compound; method; remark; result
10^19 cm⁻³ Ga-doped germanium grown at a temperature of 900 °C; VASP (PBEsol); -; "base-10 logarithm of the hole concentration per cm³ 19.09; supersaturation (μ − μ_sat) -1.05 eV"
diamond (C) containing 10^19.6 B atoms/cm³, synthesized in 10^−1 bar of hydrogen at 1700 °C and subsequently heat-treated at 600 °C; our DFT code (r²SCAN); hydrogen from H2 or its compound with the anion, whichever gives it the lower chemical potential; "base-10 logarithm of the hole concentration per cm³ 18.67; EA − EV 0.244 eV; log10 concentration at the solubility limit (at./cm³) 20.28; supersaturation (μ − μ_sat) -0.612 eV"
400 °C-annealed GaAs with an AlAs content of 25% and beryllium doping of 10^18.6 cm⁻³ (growth conditions: 850 °C, anion share 0.65, 10^−1 bar hydrogen); VASP (PBEsol with hybrid band edges); -; "base-10 logarithm of the hole concentration per cm³ 18.53; EA − EV 0.0324 eV; supersaturation (μ − μ_sat) -0.623 eV"
hexagonal 4H-SiC with Ga at a doping level of 10^17 cm⁻³ (growth conditions: 1425 °C, anion share 0.8); VASP (PBEsol); -; "base-10 logarithm of the hole concentration per cm³ 16.73; log10 concentration at the solubility limit (at./cm³) 18.43; supersaturation (μ − μ_sat) -0.541 eV"
SnS (dopant: Na, doping density: 10^19.7/cm³, growth: 300 °C at anion share 1); VASP (PBEsol with hybrid band edges); -; "base-10 logarithm of the hole concentration per cm³ 19.70; EA − EV 0.00140 eV; log10 of the compensating charge density in cm⁻³ 13.05; supersaturation (μ − μ_sat) -0.00125 eV"
4H-SiC crystal grown in hydrogen (10^−3 bar, 1400 °C, anion share 1) with Al incorporated at 10^17.9 cm⁻³ and then heat-treated at 1250 °C; VASP (PBEsol with hybrid band edges); hydrogen from H2 or its compound with the anion, whichever gives it the lower chemical potential; "base-10 logarithm of the hole concentration per cm³ 15.82; log10 of the compensating charge density in cm⁻³ 12.87; supersaturation (μ − μ_sat) -0.693 eV"
zinc-doped GaP with a dopant concentration of 10^19.6 cm⁻³, annealed at 500 °C after growth at 1000 °C, an anion share of 0.55 and a hydrogen partial pressure of 10^−2 bar; VASP (PBEsol with hybrid band edges); -; "base-10 logarithm of the hole concentration per cm³ 19.41; log10 of the compensating charge density in cm⁻³ 18.79; supersaturation (μ − μ_sat) -0.107 eV"
CdTe (dopant: As, doping density: 10^15.8/cm³, growth: 700 °C at anion share 0.3); VASP (PBEsol with hybrid band edges); -; "base-10 logarithm of the hole concentration per cm³ 15.88; log10 of the compensating charge density in cm⁻³ 14.41; supersaturation (μ − μ_sat) -0.800 eV"
10^19.25 cm⁻³ Ga-doped silicon grown at a temperature of 900 °C; our DFT code (r²SCAN); -; "base-10 logarithm of the hole concentration per cm³ 19.25; log10 concentration at the solubility limit (at./cm³) 20.09; supersaturation (μ − μ_sat) -0.329 eV"
GaSb (dopant: Zn, doping density: 10^19/cm³, growth: 700 °C at anion share 0.5); VASP (PBEsol); -; "base-10 logarithm of the hole concentration per cm³ 19.58; log10 of the compensating charge density in cm⁻³ 15.01; supersaturation (μ − μ_sat) -0.748 eV"
WSe2 (dopant: Ta, doping density: 10^20.6/cm³, growth: 950 °C at anion share 0.6); HSE06 defect energies with mass action; -; "base-10 logarithm of the hole concentration per cm³ 20.60; supersaturation (μ − μ_sat) -0.172 eV"
GaAs-based alloy (AlAs fraction: 32%, dopant: Be, doping level: 10^19.5/cm³, growth temp.: 900 °C, anion share: 0.65); HSE (33% exact exchange) defect energies in mass action; -; "base-10 logarithm of the hole concentration per cm³ 19.46; log10 concentration at the solubility limit (at./cm³) 19.83; supersaturation (μ − μ_sat) -0.150 eV"
CdTe with 50% ZnTe, doped with 10^19 cm⁻³ P, grown at 950 °C with anion share 0.15 and 10^0 bar of hydrogen, annealed at 400 °C; our DFT code (r²SCAN); -; "base-10 logarithm of the hole concentration per cm³ 19.00; EA − EV 0.0472 eV; log10 of the compensating charge density in cm⁻³ 15.08; supersaturation (μ − μ_sat) -0.605 eV"
WS2 (dopant: Ta, doping density: 10^20.4/cm³, growth: 900 °C at anion share 0.45); VASP (PBEsol with hybrid band edges); -; "base-10 logarithm of the hole concentration per cm³ 19.49; log10 concentration at the solubility limit (at./cm³) 20.51; supersaturation (μ − μ_sat) -0.182 eV"
BP, doped with 10^17.15 cm⁻³ C, grown at 1100 °C with anion share 0 and 10^−1 bar of hydrogen, annealed at 700 °C; VASP (PBEsol); -; "base-10 logarithm of the hole concentration per cm³ 17.10; EA − EV 0.0616 eV; log10 of the compensating charge density in cm⁻³ 14.96; supersaturation (μ − μ_sat) -0.268 eV"
GaAs-based alloy (GaSb fraction: 50%, dopant: Cd, doping level: 10^18.43/cm³, growth temp.: 500 °C, anion share: 0.06); HSE (33% exact exchange) defect energies with PBEsol corrections in mass action; -; base-10 logarithm of the hole concentration per cm³ 18.35
SnSe, doped with 10^18.9 cm⁻³ K, grown at 475 °C with anion share 1; our DFT code (r²SCAN); -; "base-10 logarithm of the hole concentration per cm³ 19.96; EA − EV 0.00177 eV; log10 of the compensating charge density in cm⁻³ 13.64; supersaturation (μ − μ_sat) 0.0535 eV"
CuI with 40% CuBr, doped with 10^18.5 cm⁻³ Li, grown at 200 °C with anion share 0.8; VASP (PBEsol with hybrid band edges); -; "base-10 logarithm of the hole concentration per cm³ 18.09; log10 of the compensating charge density in cm⁻³ 17.32"
cadmium-doped InP with a dopant concentration of 10^18.3 cm⁻³, annealed at 475 °C after growth at 475 °C, an anion share of 0.33 and a hydrogen partial pressure of 10^−1 bar; VASP (PBEsol with hybrid band edges); -; "base-10 logarithm of the hole concentration per cm³ 17.16; EA − EV 0.0406 eV; log10 of the compensating charge density in cm⁻³ 17.85; supersaturation (μ − μ_sat) 0.137 eV"
CuGaSe2, doped with 10^20.4 cm⁻³ Zn, grown at 900 °C with anion share 1 and copper share 1; HSE (33% exact exchange) defect energies with mass action; -; "base-10 logarithm of the hole concentration per cm³ 19.91; supersaturation (μ − μ_sat) -0.0956 eV"
SnSe (dopant: Ag, doping density: 10^19.6/cm³, growth: 495 °C at anion share 1); VASP (PBEsol with hybrid band edges); -; "base-10 logarithm of the hole concentration per cm³ 19.58; log10 of the compensating charge density in cm⁻³ 17.58; supersaturation (μ − μ_sat) 0.113 eV"
WSe2 with 40% MoSe2, doped with 10^20.7 cm⁻³ Nb, grown at 1100 °C with anion share 0.8; VASP (PBEsol); -; "base-10 logarithm of the hole concentration per cm³ 20.70; EA − EV 0.0810 eV; log10 concentration at the solubility limit (at./cm³) 21.16; supersaturation (μ − μ_sat) -0.329 eV"
350 °C-annealed AlSb with a GaSb content of 30% and germanium doping of 10^19.9 cm⁻³ (growth conditions: 575 °C, anion share 0, 10^−3 bar hydrogen); VASP (PBEsol with hybrid band edges); -; "base-10 logarithm of the hole concentration per cm³ 19.38; EA − EV 0.0248 eV; log10 of the compensating charge density in cm⁻³ 19.44; supersaturation (μ − μ_sat) 0.0583 eV"
magnesium-doped GaP with a dopant concentration of 10^18.5 cm⁻³, annealed at 500 °C after growth at 700 °C, an anion share of 0.2 and a hydrogen partial pressure of 10^−2 bar; VASP (PBEsol with hybrid band edges); -; "base-10 logarithm of the hole concentration per cm³ 17.30; log10 concentration at the solubility limit (at./cm³) 16.93; supersaturation (μ − μ_sat) 0.329 eV"
GaAs (dopant: Be, doping density: 10^18.2/cm³, growth: 600 °C at anion share 0.35); HSE (33% exact exchange) defect energies in mass action; -; "base-10 logarithm of the hole concentration per cm³ 18.20; supersaturation (μ − μ_sat) -0.315 eV"
ZnS with 15% ZnSe, doped with 10^16.4 cm⁻³ Na, grown at 1000 °C with anion share 1 and 10^−1 bar of hydrogen, annealed at 500 °C; HSE (33% exact exchange) defect energies in mass action; hydrogen from H2 or its compound with the anion, whichever gives it the lower chemical potential; base-10 logarithm of the hole concentration per cm³ 13.61
Ga-doped (10^20 cm⁻³) SiGe with x_Ge = 10% and a growth temperature of 700 °C; our DFT code (r²SCAN); -; "base-10 logarithm of the hole concentration per cm³ 20.00; EA − EV 0.0367 eV; supersaturation (μ − μ_sat) 0.0574 eV"
4H-SiC crystal grown in hydrogen (10^−1 bar, 2000 °C, anion share 1) with Al incorporated at 10^20.7 cm⁻³ and then heat-treated at 1200 °C; VASP (PBEsol with hybrid band edges); hydrogen from H2 or its compound with the anion, whichever gives it the lower chemical potential; "base-10 logarithm of the hole concentration per cm³ 18.29; EA − EV 0.354 eV; log10 of the compensating charge density in cm⁻³ 19.3; supersaturation (μ − μ_sat) 0.431 eV"
ZnTe (dopant: As, doping density: 10^20/cm³, growth: 1000 °C at anion share 0.2); VASP (PBEsol); -; "base-10 logarithm of the hole concentration per cm³ 20.00; EA − EV 0.0447 eV; log10 of the compensating charge density in cm⁻³ 15.76; supersaturation (μ − μ_sat) -0.298 eV"
CdTe (dopant: Na, doping density: 10^19.6/cm³, growth: 1000 °C at anion share 1); VASP (PBEsol); -; "base-10 logarithm of the hole concentration per cm³ 19.40; log10 of the compensating charge density in cm⁻³ 18.73"
GaSb with 5% GaAs, doped with 10^20.3 cm⁻³ Zn, grown at 500 °C with anion share 0.6 and 10^−1 bar of hydrogen, annealed at 400 °C; HSE (33% exact exchange) defect energies in mass action; -; "base-10 logarithm of the hole concentration per cm³ 20.30; log10 concentration at the solubility limit (at./cm³) 20.35; supersaturation (μ − μ_sat) -0.0295 eV"
350 °C-annealed GaAs with a GaP content of 50% and beryllium doping of 10^17.1 cm⁻³ (growth conditions: 480 °C, anion share 0.6, 10^−3.5 bar hydrogen); HSE (33% exact exchange) defect energies in mass action; -; "base-10 logarithm of the hole concentration per cm³ 17.08; supersaturation (μ − μ_sat) -0.318 eV"